1. Fe2MnNa3O6 (space group P-1, No. 2): r²SCAN+U largest atomic moment 3.98 μB, magnetisation 0.55 T, lead of parallel spins over the best other order -23 meV per magnetic atom
2. Lu3Ni2PdIn3 (space group P-62m): DFT (r2SCAN) volume 19.6 Å³ per atom